First-principles data

Within r2SCAN, Zr2Al4C5 [R-3m, rhombohedral] (600 K) (remark: metallic, and in good metals electrons carry most of the heat; by r2SCAN, their part is 13 W/(m K) at 300 K; the lattice part leaves out scattering by electrons, so may be too high) is found to have a lattice thermal conductivity κ_L of 10 W/m-K, a lattice thermal conductivity without isotope scattering of 10 W/m-K, a lattice contribution to the thermal conductivity with 100 nm grains of 8.0 W/m-K, a lattice thermal diffusivity (D_lat) of 3.3 mm²/s, a volumetric specific heat at constant volume of 3.10 MJ/(m³ K) and a C_v-weighted anharmonic phonon linewidth as % of frequency of 1.8.